Ti2TaMo2 (space group R-3m) by PBEsol => c33 298.0 GPa, c44 70.45 GPa, Drude ħω_p (rms average over x, y and z) 4.372 eV, intraband plasma energy for polarisation parallel to the basal plane 4.164 eV, bare c-axis plasma frequency ωp,c 4.761 eV, direction-averaged ρλ 8.878 10⁻¹⁶ Ω m²